DFT results

Calculations on Al2Ag8P (#12) with r2SCAN meta-GGA yield an average Ag-site bond length (first coordination sphere) of 2.878 Å.